First-principles data

r²SCAN with spin–orbit coupling predicts that Lu3AuO6 (space group P-1, no. 2) has a valence spin splitting of 0.00 meV, a valence spin splitting coefficient α of 0.00 eV Å, a conduction spin splitting of 0.00 meV and a conduction spin splitting coefficient α of 0.00 eV Å.

r²SCAN+rVV10 gives AcPdSb (space group P6_3/mmc, no. 194) an interband ε2 (3 eV) of 11 and an interband ε2 (5 eV) of 8.3.

r2SCAN meta-GGA gives Rb2ZrTe3O12 (space group R-3m, no. 166) an electrons per atom (filled shells, Te 5p) of 1.2, a band centre from the valence band top (filled shells, Te 5p) of -5.58 eV, an electrons per atom (filled shells, O 2p) of 5.0 and a band centre from the valence band top (filled shells, O 2p) of -2.20 eV.

r²SCAN+rVV10 gives CrBrF6 (space group P21) a magnetic moment of 0.00 μB per atom.